Calculated properties

formula & symmetry & system & method & remark & result & expt. \\
\hline
cubic lutetium dihydride & - & - & LDA & - & DOS within ~0.2 eV of E_F 0.193 states/eV per atom; average Fermi velocity 7.102 10⁵ m/s & - \\
scandium zinc silicide Sc2ZnSi & P4/mmm & at 4.5 gigapascals & PBEsol & - & DOS within ~0.2 eV of E_F 0.634 states/eV per atom; average Fermi velocity 2.944 10⁵ m/s & - \\
intermetallic Nb6CoCu & Pm-3 & same cell size and shape as Mo6CoCu & MS2 & doubtful: the average over energy may be far from the value at the Fermi level itself, and can even change the other way & DOS within ~0.2 eV of E_F 0.872 states/eV per atom & - \\
scandium ruthenium iron oxide ScRuFe2O6 & R3 & [0001], [11-20] shear strain component = +2.25% & PBEsol & doubtful & DOS within ~0.2 eV of E_F 0.391 states/eV per atom; spin polarisation in the vicinity of the Fermi level -65.84 % & - \\
intermetallic FeCo3 & P4/mmm & - & rev-vdW-DF2 & - & DOS within ~0.2 eV of E_F 1.107 states/eV per atom; average Fermi velocity 3.157 10⁵ m/s; spin polarisation in the vicinity of the Fermi level -57.06 %; maximum site-projected spin moment 2.377 μ_B & - \\
Ni & Fm-3m & - & LDA & - & DOS within ~0.2 eV of E_F 1.633 states/eV per atom; average Fermi velocity 2.890 10⁵ m/s; spin polarisation in the vicinity of the Fermi level -79.13 %; G_VRH 114.5 GPa; VRH Young's modulus 298.9 GPa; elastic constant C11 348.8 GPa & shear modulus 77 GPa, Young's modulus 207 GPa (fcc, average), C11 250.8 GPa (single crystal, 298 K) \\
TaNbAl6 & P4/mmm & -1% biaxial strain in the (001) plane & TPSS & - & DOS within ~0.2 eV of E_F 0.127 states/eV per atom & - \\
intermetallic TiCoIrAl & Pmmm & (010) biaxial strain, ε = +2% & PBEsol & doubtful & DOS within ~0.2 eV of E_F 0.481 states/eV per atom & - \\
Zn4SSe3 & Pmm2 & at 2 GPa & LDA & doubtful: the average over energy may be far from the value at the Fermi level itself, and can even change the other way & DOS within ~0.2 eV of E_F 0.206 states/eV per atom & - \\
ZrGa3 & I4/mmm & - & PBEsol & - & DOS within ~0.2 eV of E_F 0.287 states/eV per atom; average Fermi velocity 7.225 10⁵ m/s & - \\
hafnium vanadium nitride HfVN2 & P4/mmm & - & LDA & doubtful & DOS within ~0.2 eV of E_F 0.796 states/eV per atom; average Fermi velocity 4.205 10⁵ m/s & - \\
Ti2NBr & P-6m2 & (0001) biaxial strain, ε = -2% & PBEsol & - & DOS within ~0.2 eV of E_F 0.551 states/eV per atom; average Fermi velocity 2.976 10⁵ m/s; elastic strain energy 12.72 meV/atom; mean biaxial stress (tension positive) -8.027 GPa & - \\
PdSi (palladium monosilicide) & P213 & - & AM05 & - & DOS within ~0.2 eV of E_F 0.334 states/eV per atom & - \\
intermetallic Co3Pt2Ni3 & P4mm & - & WC & - & DOS within ~0.2 eV of E_F 1.142 states/eV per atom; spin polarisation in the vicinity of the Fermi level -51.25 %; maximum site-projected spin moment 1.749 μ_B & - \\
HfSnS2Se2 & - & sheet, +1.6% biaxial strain in its plane & PBEsol & - & DOS within ~0.2 eV of E_F 0.120 states/eV per atom; elastic strain energy 4.336 meV/atom; mean normal membrane stress (tension positive) 1.143 N/m & - \\
MoTiCN & P4/mmm & - & PW91 & - & DOS within ~0.2 eV of E_F 0.498 states/eV per atom; average Fermi velocity 6.241 10⁵ m/s & - \\